1. Tb$_{2}$PtAl$_{4}$Ge$_{2}$ [I4/mmm, no. 139]: r2SCAN room-temperature resistivity 31 μΩ-cm
2. ScCoRu [Imma]: revTPSS volumetric mass density 7.79 g/cm3, Fermi-level density of states 0.64 per eV per atom